Computed values

ωB97M-V/C-PCM//B3LYP-D4 with no outer waters run on aqueous ligand substitution [MoO₂(C₆H₄O₂)(OH)(H₂O)]⁻ + C₆H₆O₂ → [MoO₂(C₆H₄O₂)(C₆H₅O₂)(H₂O)]⁻ + H₂O, ligand, in any protonation state: catecholate (remark: not checked against measurements, and ωB97M-V/SMD's mean absolute error on binding constants is 9.3 log units) finished: log10 equilibrium constant (25 °C) = 0.1
CCSD(T)//ωB97X-D3(BJ) run on gas-phase dissociative ionization e⁻ + LaCl3(OMe2) → LaCl2(OMe2)⁺ + Cl + 2 e⁻ (remark: not checked against measurements) finished: thermochemical threshold Eth(0 K) = 10.59 eV
HISS run on an N vacancy near the interface of HfO2 on GaN(0001), 1.5 Å into the GaN from interface 1, the Ga face, (0001), of GaN against HfO2, at a site bonded to 4 Ga (remark: one site in one model; one charge is only metastable; not converged with the cell's size; the same calculation in HSE06 missed its lab check) finished: ε(-1/-2) − E_VBM, GaN = 4.35 eV, ε(-1/-3) − E_VBM, GaN = 4.36 eV, ε(-2/-3) − E_VBM, GaN = 4.38 eV
PW6B95-D3(BJ) on a saddle from the learned potential OrbMol-v2 run on gas-phase reaction Hf(CH3O)3Cp + Si(OH)3(Si(OH)3) → Hf(Si(OH)3)(CH3O)2Cp + Si(OH)3(OCH3), second reactant: a molecular model of an oxygen vacancy, which is an Si-Si bond; surface modeled: silica (remark: not checked against measurements; DFT didn't confirm this saddle) finished: transition-state energy without ZPE or thermal corrections vs. the free reactants (singlet route, step 2 of 2) = -26.4 kJ/mol
optB88-vdW on rev-vdW-DF2 geometries run on clean Mo(110) single-crystal surface, ordered monolayer of the thiol C6HF5S (R-SH → RS* + ½ H2, R = pentafluorophenyl) (remark: not checked against measurements; a small difference, which magnifies errors; at one density or more, a packing with broken molecules is lower, so the layer may not last) finished: reaction energy per additional molecule as coverage goes from 2.86 to 3.58 nm⁻² (negative if favourable) = -3.4 eV
HSE06 on r2SCAN+rVV10 geometries run on tetragonal (P42/nmc) ZrO2 with N on 3.12% of the anion sites and compensating vacancies on 1.56% of the O sites, clamped to the polar phase's (111) plane at +2% biaxial strain, in its own lowest orientation, Zr32O61N2 cell (remark: the same calculation in r2SCAN+rVV10 missed its lab check; the tetragonal cell is distorted, and is tetragonal only on average) finished: relative energy with respect to the ferroelectric Pca2_1 film = 4.1 meV per formula unit
PBEsol on r2SCAN geometries run on orthorhombic molybdenum mononitride (MoN) [Pnma], Irᵢ center (remark: not checked against measurements; the perfect host can distort, which makes this less sure) finished: E_sol(Ir) vs. bulk Ir = 8.13 eV
LC-ωPBE-D3(BJ)/SMD//B3LYP-D4 run on aqueous reaction of water with the GaP model cluster Ga(OH)₂(H₂O)-PH₂ that breaks the Ga–P bond, 2 extra explicit H2O, pure water, hydrolysis reaction (remark: this method missed its lab check; includes the metal's uptake of water; the metal may hold too few waters) finished: free-energy change at 25 °C from the separated reactants to the intermediate with the bond unbroken and no new group besides water on the metal = 11.1 kJ/mol
HSE06 on r2SCAN geometries run on a-InGaZnO (In:Ga:Zn = 2:1:3), Zn atom (bonded to 5 O; 2.15 Å from the defect) at an O vacancy with two H 3.6 and 3.9 Å away (charge +2; as one H on metal and a hydroxyl; the missing O was bonded to 1 In and 3 Zn; the metals nearest to the vacant site are Zn at 1.7 Å, Zn at 2.2 Å, Zn at 2.2 Å, In at 2.5 Å and Zn at 3.0 Å) (remark: such values missed their lab check; a learned potential made the glass) finished: QCC C_Q for Zn-67 = -24.8 MHz
r2SCAN on r2SCAN+rVV10 geometries run on bare (0001) face of beta-Si₃N₄, F atom (in F3W; bonded to W; one of 2 alike) of the adsorbed product of the step WF5* → WF4* + F* (earlier: WF6 dissociates at its bond to F), surface coverage 0.67 nm⁻² (remark: the surface is metastable, as it has a lower form; the product may have lower forms) finished: Q_Bader of F (ground state) = -0.58 e
binary-encounter-Bethe (BEB) theory on G0W0 levels//ωB97X-D3(BJ) run on gaseous BMe3(OMe2), name: (dimethyl ether)trimethylboron (remark: this method missed its lab check) finished: peak total electron-impact ionisation cross-section = 20.3 Å²
r²SCAN run on bixbyite yttrium sesquioxide, (Al_Y–V_O) defect complex, charge 0, on the Y site with 6 O at 2.25 to 2.33 Å, atom: Al with 3 O at 1.84 to 1.89 Å, part of the defect finished: QTAIM atomic charge of Al in the ground state = 1.41 e
HISS run on an O vacancy with added NH near the interface of amorphous SiO2 on amorphous InGaZnO4 (model 2), 6.6 Å into the amorphous InGaZnO4 from interface 1 (remark: one site in one model; the passivant doesn't stay bonded at the defect; its depth differs with its charge; not checked against measurements) finished: binding energy with respect to a gas-phase NH radical, positive when bound, with charge q = +1 before and after = 4.77 eV
HSE06 run on baddeleyite-type hafnium(IV) oxide, (Sn_Hf–Hᵢ) defect complex, net spin moment: 0 μB for charge -1, 1 μB for charge -2, metastable defect configuration for charge -1 (remark: one charge is never the lowest (negative U); the pair isn't bound at some charges; from an extrapolated curve; such barriers missed their lab check, and real ones can be far lower) finished: classical thermal barrier for electron capture from the 1D configuration-coordinate model, starting charge state -1 = 0.03 eV, Marcus-theory energy barrier to electron capture, initial charge -1 = 0.04 eV
LAK on r2SCAN geometries run on a-InGaZnO (In:Ga:Zn = 5:1:3), In atom (bonded to 5 O; 2.79 Å from the defect) at interstitial H (charge +1; as a hydroxyl; nearest metals Zn at 2.6 Å, In at 2.6 Å, In at 2.7 Å, In at 2.7 Å and In at 2.8 Å) (remark: such values missed their lab check, which had only other elements; a learned potential made the glass) finished: ¹¹⁵In quadrupolar coupling constant C_Q = -177 MHz
LAK on r2SCAN geometries run on carbon-doped InAlP₂ (P-4m2) with [C_In] = 1.4×10²¹ cm⁻³ (12.5% of that sublattice), ordered alloy, periodic neutral dopants, undoped r2SCAN lattice, site symmetry m, no SOC (remark: not checked against measurements; another form is close in energy, and other methods may prefer it) finished: C character of the CBM = 2.2 %, Ec(minority spin) − Ec(majority spin) = 0.013 eV
HSE06 ΔSCF on r2SCAN+rVV10 geometries run on Si(100)-(2×1) with the dangling bond of every dimer atom saturated by one Cl, C atom (in CH3; bonded to 3 H, and to Si of the surface) of reacted AlHMe2 (split into CH4AlCl (with Cl from the slab, on Cl) and CH3 (on Si)), surface coverage 0.85 nm⁻² (remark: not checked against measurements; other products may be lower) finished: core-level C 1s binding-energy shift (relative to C bonded to 3 H and Al in gaseous AlHMe2) = -0.60 eV
RPBE run on cubic metallic silver (Ag) [Fm3̄m], migration of the Sn_Ag–V_Ag pair, path: the lowest for long-range travel (remark: a rival form or path lies close; the same calculation in PBEsol missed its lab check) finished: lowest principal value of the elastic dipole difference, saddle point minus orientation-averaged ground state (positive = expansive) = 0.0 eV, ΔP2 (ΔP1 ≤ ΔP2 ≤ ΔP3), principal values of the saddle-point elastic dipole minus the orientation-averaged ground-state dipole, positive = expansive = 0.4 eV, maximum eigenvalue of the elastic dipole difference P_saddle − ⟨Pgs⟩, with ⟨ ⟩ the average over orientations (positive = expansive) = 4.9 eV
r2SCAN ΔSCF on r2SCAN+rVV10 geometries run on distorted form of the adsorbate-free c-TaN(100) surface, surface N atom (bonded to 5 Ta, and to Si of the adsorbate; 0.6 Å below the adsorbate-free surface's top heavy atom) beside intact adsorbed SiH2(NHtBu)2, surface coverage 0.65 nm⁻² (remark: its lab check passed, but had no case like this; the thin slab distorts; the surface is metastable, as it has a lower form; the slab is probably too thin, so it may be 0.4 eV off) finished: N 1s binding energy (referenced to the Fermi level, calibrated to one measured line) = 398.07 eV, N 1s relative binding energy (substrate line set to zero) = -0.35 eV, N 1s CLS in the initial-state approximation, relative to the substrate peak = -0.69 eV, N 1s XPS shift due to final-state effects, measured from the substrate's own peak = 0.34 eV
a mean-field microkinetic model on r2SCAN+rVV10//rev-vdW-DF2 (worse than guessing on published processes) run on thermal AB-cycle ALD of Mo₃Si (A = MoBr₄, B = SiH₃CH₃) on Si-terminated Mo₃Si(110), doses: 10 Pa for 2 s then 100 Pa for 10 s, with 5 s purges (remark: this model missed its lab check; growth from the precursor alone may be false; saturation is unsure, as dense layers rebuild the surface; no growth of Mo3Si, with solid C favoured; that may be false, as this functional puts deposition too far uphill) finished: net growth per cycle (GPC) of Mo at 100 °C = 0.00 atoms/nm², net growth per cycle (GPC) of Si at 100 °C = 0.010 atoms/nm²
DD-r2SCAN run on InGaZnO4 [P2/m], Ga on Zn's site next to a vacancy of In, with its cations ordered, on the In site with 6 O neighbours at a mean 2.19 Å, net spin 2 μB at charge 0 and 1 μB at charge -1 (remark: one charge is never the lowest (negative U); the same atoms are lower as another defect; such values missed their lab check) finished: Eem for electron capture at q = 0 (vertical, if radiative) = 1.18 eV, vertical photoionisation energy for electron release from charge state -1 = 3.95 eV, vertical emission energy for radiative capture of a hole by the defect in charge state -1 = 0.13 eV, vertical optical ionization energy, hole to the valence band, initial charge state 0 = 2.90 eV
r²SCAN run on orthorhombic iridium monosilicide (IrSi) [Pnma], Sᵢ center, sulfur in its most stable position, adjacent to 1 Si and 3 Ir, off-site displacement of host Si, uptake from H₂S with H₂ evolution (remark: not checked against measurements) finished: energy of solution ΔE_sol (ZPE not included) = 3.09 eV, dissolution energy including zero-point vibrational energy = 3.04 eV
r²SCAN run on amorphous In-Zn mixed oxide with a molar In-to-Zn ratio of 1:1, Zn atom (neighbours O at 1.87 and 1.91 Å; H at 1.66 Å; nearest metal Zn at 2.78 Å; 1.66 Å from the defect) at an O vacancy holding one H (charge 0; as H on metal; the missing O was bonded to 1 In and 2 Zn; nearest metals Zn at 1.8 Å, Zn at 1.9 Å, In at 2.7 Å, Zn at 3.2 Å and Zn at 3.7 Å) (remark: a learned potential made the glass; this form is never the stable one in HSE06) finished: l = 0 component of the spin population in the atom's PAW augmentation sphere = 0.000 electrons, np↑ − np↓ within the atomic PAW sphere = 0.012 electrons, nd↑ − nd↓ in the atom's PAW sphere = 0.012 electrons
r2SCAN with HSE06 band edges run on cubic ordered In₀.₂₅Al₀.₇₅P [P4̄3m], Be_In center, alloy with ordered site occupancies, growth conditions best suited to forming the defect, μ_Be − μ_Be(elemental) = -0.23 eV, μ_In − μ_In(elemental) = -0.27 eV (remark: not checked against measurements) finished: defect formation energy of the +1 charge state for EF at the valence band edge = 1.56 eV, defect formation energy of the -1 charge state for EF at the valence band edge = 1.50 eV, defect formation energy E^f for a mid-gap Fermi level = 0.30 eV
PBE0-D3(BJ)/SMD//B3LYP-D4 run on the aqueous oxidation of the Si-Si bond of SiH(OSiH3)2-SiH3 (a cluster model of silicon's native oxide) by H2SO5, 3 further explicit waters, etchant at 1 mol/L, its parts already together, one-step oxidation (remark: this method missed its lab check; the change with temperature is unreliable) finished: log10(k_Eyring/s⁻¹) per bond at 80 °C with 1 mol/L pre-associated etchant = -2.7, log10(k_Eyring/s⁻¹) per bond at 130 °C with 1 mol/L pre-associated etchant = -2.0
r2SCAN+rVV10 run on CsCl-type IrAl(110) / one sheet of graphene / CsCl-type IrAl(110) junction, listed bottom to top, matched 4:10:4 in surface cells, largest strain 1.4%, twist angles 6° then 6° between close-packed rows of neighbouring layers, using the sheet's zigzag rows (remark: the same calculation in r2SCAN missed its lab check; an idealized interface) finished: work of adhesion (between the graphene and the upper IrAl) = 0.45 J/m²
harmonic transition-state theory on RPBE//rev-vdW-DF2 run on reaction Al(N(CH3)3)* → Al* + N(CH3)3* on Al-terminated D023-ZrAl3(110) finished: log10 of the rate constant of the forward reaction in s⁻¹ at 200 °C = 10.2, log10 of the rate constant of the forward reaction in s⁻¹ at 300 °C = 10.7, log10 of the rate constant of the forward reaction in s⁻¹ at 400 °C = 11.1, log10 of the reverse rate coefficient in s⁻¹ per surface site at 300 °C, for unit coverages of the reacting species = 9.2
PBEsol on HSE06 geometries run on monoclinic zirconium(IV) oxide, Se_O center, charge +3, spin 1/2, on the O site with 3 Zr at a mean 2.09 Å, about C1 symmetry, nucleus: Zr with 7 O at 2.03 to 2.30 Å and 1 Se at 3.54 Å, 3.54 Å from the atom with the most spin (remark: this charge is never the stable one) finished: site spin magnetisation (Voronoi-cell integration) = 0.006 electrons
PBEsol run on diamond-cubic Ge [Fd-3m], C on Ge's site next to N on Ge's site, at the measured lattice, charge -3, C1 symmetry, local vibrational mode: the 3rd highest of 5, mainly a stretch of Ge-N finished: harmonic mode frequency ω (64-site supercell, Brillouin zone sampled at one point) = 497 cm⁻¹
r2SCAN-D4/SMD//B3LYP-D4 run on the aqueous cleavage of the In-P bond of In(OH)2(H2O)-PH2 (a cluster model of InP) by HF, 6 further explicit waters, etchant at 1 mol/L, a path on which the metal first binds the new group (remark: this method missed its lab check; the change with temperature is unreliable; the metal has fewer neighbors than in many solids, so may react far more easily than its film; the metal may hold too few waters; ωB97M-V's barriers on metals are below measured ones) finished: log10 of the pseudo-first-order Eyring rate constant per bond in s⁻¹ at 80 °C and 1 mol/L etchant = 1.2
PBE0-D3(BJ)//ωB97X-D3(BJ) run on gas-phase dissociative electron attachment e⁻ + Se(OiPr)2 → Se(OiPr) + OiPr⁻ (remark: not checked against measurements) finished: thermochemical threshold Eth(0 K) = 0.73 eV
r²SCAN run on rutile tin(IV) oxide, Cd_Sn center, ground-state configuration in each charge state (remark: the supercell may bias an open shell's anisotropy; not checked against measurements) finished: ∂E^f/∂ε_biax, (001) plane, tensile ε > 0, q = -1, EF = VBM = -102 meV/%, strain sensitivity of the charged-state formation energy at the VBM, q = -1, uniaxial tensile stress along [100], signed per unit tensile strain = -20 meV/%